r2SCAN+rVV10 predicts that the (114) facet of tetragonal Sn₂InAs (I4̄2d) has a surface formation energy of 0.65 J/m2.
r2SCAN+rVV10 predicts that the (110) surface of Cu2CdSiSe3S (Pmn21) has a surface formation energy of 0.40 J/m2.
r2SCAN+rVV10 predicts that the (11-20) surface of Ge8Te7Se (R3m) has a surface formation energy of 0.47 J/m2.
DFT-r2SCAN gives the (001) surface of Cu3Pb (Pmmn) a surface formation energy of 0.45 J/m2.
DFT-r2SCAN predicts that the (103) facet of higher manganese silicide Mn₄Si₇ (remark: may be polar) has a surface formation energy of 2.06 J/m2.
RPBE gives the (62̄4̄5) facet of rhombohedral Pd₃S₈ (R3̄) (remark: perhaps lowered by a distortion) a surface formation energy of 0.10 J/m2.
DFT-PBEsol predicts that the (0001) surface of Ca3Pd2 (R-3) has a surface formation energy of 0.74 J/m2.
DFT-r2SCAN predicts that the (015) facet of orthorhombic Pd₆ZrMg₅ (Immm) has a surface formation energy of 1.34 J/m2.
r2SCAN+rVV10 gives the (001) facet of tetragonal AlZn₂AgSe₄ (I4̄2m) a surface formation energy of 0.59 J/m2.
DFT-r2SCAN gives the (210) facet of tetragonal CdY₂Ge₂ (P4/mbm) a surface formation energy of 1.16 J/m2.
DFT-r2SCAN predicts that the (211) surface of Th2MgGe2 (P4/mbm) has a surface formation energy of 1.16 J/m2.
DFT-r2SCAN gives the (0001) surface of Ba3Al5 (P63/mmc) a surface formation energy of 0.49 J/m2.
DFT-r2SCAN gives the (011̄2) facet of rhombohedral Bi₆O₈S (R3̄) a surface formation energy of 0.29 J/m2.
r2SCAN+rVV10 gives the (10-1) surface of Bi4Sb3Te (Pm) a surface formation energy of 0.36 J/m2.
DFT-r2SCAN predicts that the (101̄1) facet of hexagonal Hf₂GeP (P6₃/mmc) has a surface formation energy of 1.64 J/m2.
DFT-r2SCAN predicts that the (131) surface of Y3SnSe2 (C2/c) has a surface formation energy of 0.59 J/m2.
DFT-r2SCAN predicts that the (110) facet of tetragonal PbCa₂Ge₂ (P4/mbm) has a surface formation energy of 0.64 J/m2.
r2SCAN+rVV10 predicts that the (103) surface of Ga2GeS (I-42d) has a surface formation energy of 0.90 J/m2.
r2SCAN+rVV10 predicts that the (100) facet of tetragonal ordered MgSe₀.₅S₀.₅ (P4̄m2) has a surface formation energy of 0.69 J/m2.
DFT-r2SCAN gives the (403̄) facet of monoclinic Ti₁₀O₁₃ (C2/m) a surface formation energy of 1.21 J/m2.
DFT-r2SCAN predicts that the (311̄) facet of monoclinic Ti₄BN₃ (C2/m) has a surface formation energy of 1.53 J/m2.
DFT-r2SCAN gives the (100) facet of antiperovskite BiCa₃N (Pm3̄m) (remark: may be polar) a surface formation energy of 0.99 J/m2.
r2SCAN+rVV10 predicts that the (116) facet of tetragonal Ni₂EuSb₂ (I4/mmm) has a surface formation energy of 0.93 J/m2.
DFT-r2SCAN gives the (101̄1) facet of hexagonal Ta₂SrBa₃O₉ (P6₃/mmc) (remark: perhaps lowered by a distortion) a surface formation energy of 0.96 J/m2.
DFT-r2SCAN predicts that the (202̄1) facet of hexagonal ordered Zr₀.₂₅Ti₀.₇₅ (P6₃/mmc) has a surface formation energy of 1.97 J/m2.
DFT-PBEsol predicts that the (113̄) facet of monoclinic Zr₃Sc₂Ge₄ (P2₁/c) has a surface formation energy of 1.71 J/m2.
DFT-r2SCAN gives the (0001) facet of eitelite Na₂MgC₂O₆ a surface formation energy of 0.34 J/m2.
DFT-r2SCAN gives the (100) surface of CaHf3N4 (Pm-3m) a surface formation energy of 1.30 J/m2.
r2SCAN+rVV10 gives the (331) facet of cubic BiLi₂Na (Fm3̄m) a surface formation energy of 0.58 J/m2.
DFT-r2SCAN predicts that the (101̄) facet of triclinic Sr₁₆Si₇O₃₂N (P1) has a surface formation energy of 0.91 J/m2.
DFT-r2SCAN gives the (010) facet of orthorhombic Pr₃Li₄Ge₄ (Immm) a surface formation energy of 1.08 J/m2.
DFT-r2SCAN predicts that the (101̄4) facet of rhombohedral Pd₆Ca₂Sb (R3̄m) has a surface formation energy of 1.17 J/m2.